pair of bare Ru(0001) and, as its reference, amorphous SiO2 with 4.1 OH/nm², initial uptake of bis(cyclopentadienyl)ruthenium after the inhibitor butanal (100 Pa; a full layer wherever it stays), P_prec = 10 Pa
functional: transition-state theory on optB88-vdW//r2SCAN+rVV10 (no better than guessing on published processes)
remark: r2SCAN+rVV10 missed its lab check on sticking probabilities; first steps on ideal surfaces, not a film's selectivity; one patch of a glass that a learned potential made; the slab has a lower form; this approach missed its lab check on selectivity; uptake on Ru(0001) may be too high
log10 of the uptake rate ratio of Ru(0001) to SiO2 at 150 °C: -0.9
log10 of the uptake rate ratio of Ru(0001) to SiO2 at 250 °C: -1.7
log10 of the uptake rate ratio of Ru(0001) to SiO2 at 350 °C: -2.1